Calculated properties

[TASK] (10-10) rhombohedral polonium surface, 9.6 Å film: workfunction = 4.4 eV
[DFT-r2SCAN] (101) Ti5Co4Al surface (P4/mmm), 8.5 Å film (remark: doubtful): workfunction = 4.0 eV
[DFT-HSE06] (11-20) Hf2ZrNbN3 surface (R3m), 7.9 Å film: workfunction = 3.3 eV
[DFT-r2SCAN] YNi4P2 (P42/mnm), (001) surface, 3.6 Å film: workfunction = 4.1 eV